Calculated properties

DFT-r2SCAN gives Ba2Mo2NO5 (space group P4/mmm) a volume of 13.2 Å³/atom.